Computed values

* InGaZnO4 quenched into the amorphous state at 270 K ps⁻¹, Ga atom (bonded to 5 O; 3.70 Å from the defect) at an O vacancy (charge 0; the missing O was bonded to 1 In and 3 Zn; nearest metals In at 1.4 Å, Zn at 1.7 Å, Zn at 2.1 Å, Zn at 2.4 Å and Ga at 3.7 Å): r²SCAN (remark: not checked against measurements; a learned potential made the glass; with the core hole its sign may differ) initial-state Ga 1s binding-energy shift (relative to its element's mean in the defect-free film) 0.04 eV, initial-state Ga 1s binding-energy shift (relative to the same atom without the defect) 0.18 eV